First-principles data

| Formula | Case | Method | Remark | log10 of the uptake rate on TiN(100) over that on HfO2 at 150 °C | log10 of the uptake rate on TiN(100) over that on HfO2 at 250 °C |
|---|---|---|---|---|---|
| bare TiN(100) versus amorphous HfO2 with 6.7 OH per nm² | initial uptake of (cyclopentadienyl)tris(dimethylamido)zirconium with no inhibitor, precursor at 10 Pa | transition-state theory on rev-vdW-DF2//r²SCAN+rVV10 (no better than guessing on published processes) | this method missed its lab check on sticking probabilities; first steps on ideal surfaces, not a film's selectivity; one patch of a glass that a learned potential made; this approach missed its lab check on selectivity; uptake on HfO2 may be too high; uptake on TiN(100) may be too high | 0.0 | -1.2 |